Computed values

Crystal & Symmetry & Theory & Result \\
\hline
Sc5Sn3 & P63/mcm & r2SCAN & abs. cross section per particle volume (small sphere in water, 400–700 nm) 19 μm²/μm³; abs. cross section per particle volume (small sphere in water, 700–1350 nm) 4.1 μm²/μm³ \\
Ti$_2$ScSr$_3$O$_9$ & P$\bar{3}$m1 & r2SCAN & average Bader charge of Sr 1.64 e; average Bader charge of Sc 2.08 e; average Bader charge of Ti 2.34 e; average Bader charge of O -1.30 e \\
Cs3MgCd2Cl9 & P-3m1 & r²SCAN+rVV10 & effective mass of holes in the a–b plane 2.6 mₑ; m$_h$* (∥ c) 3.4 mₑ \\
AlNi$_5$Mg$_2$B$_2$ & P4/mbm & r2SCAN & formation energy per atom -0.4 eV per atom \\
D022 Ga$_3$Ta & - & r2SCAN & formation energy per atom -0.2 eV per atom \\
PtPdY$_2$ & Pmn2$_1$ & r2SCAN & worst-axis resistivity scaling figure of merit ρ$_0$ × λ 23.9 ×10⁻¹⁶ Ω m² \\
Rb2HgTeO4 & I-4 & r²SCAN+rVV10 & shortest Te–O distance 1.82 Å; shortest Rb–O distance 2.72 Å; shortest Hg–O distance 3.12 Å \\
BaTa$_2$O$_{11}$As$_2$ & R$\bar{3}$m & r2SCAN & ab-plane effective electron mass 0.51 mₑ \\
Cs2WS4 & P21/m & r²SCAN+rVV10 & number of 5p electrons per cesium atom in filled states 6.0; occupied Cs 5p band center relative to the valence band maximum -7.19 eV; number of 5d electrons per tungsten atom in filled states 4.6; number of 3p electrons per sulfur atom in filled states 4.7; occupied S 3p band center relative to the valence band maximum -1.61 eV \\
Rb3Mg2PaSe6 & C2/m & r²SCAN+rVV10 & occupied Se 4p band center relative to the valence band maximum -1.34 eV \\
MgCrAu6 & P4/mmm & r2SCAN & unscreened Drude plasma energy 6.52 eV; minimum principal-axis bare plasma energy ħω_p,min 6.39 eV; −ε$_1$/ε$_2$ at 633 nm 1.2; solar energy absorption of an opaque layer 26 %; VLT (10 nm film) 37 %; hyperbolic window width 0.00 eV \\
CrMoAs$_2$ & Pmc2$_1$ & r2SCAN & formation energy per atom -0.3 eV per atom \\
BaAgP & Cmcm & r²SCAN+rVV10 & m$_h$* (∥ c) 0.10 mₑ; a-axis hole effective mass 0.33 mₑ; hole effective mass along the b axis 1.4 mₑ \\
Au$_4$MgBa$_2$Ge$_3$ & P$\bar{4}$m2 & r2SCAN & imaginary dielectric function ε$_2$ (interband only) at 0.5 eV 53; imaginary dielectric function ε$_2$ (interband only) at 0.75 eV 32; imaginary dielectric function ε$_2$ (interband only) at 1 eV 24; imaginary dielectric function ε$_2$ (interband only) at 1.25 eV 17; imaginary dielectric function ε$_2$ (interband only) at 1.5 eV 17; imaginary dielectric function ε$_2$ (interband only) at 2 eV 19 \\
Zn3(VO)2(PO4)4 & Fmm2 & r2SCAN & electron effective mass m* 3.30 mₑ \\
NiZn$_2$TeO$_6$ & C2/c & r²SCAN+U & formation energy per atom -1.4 eV per atom \\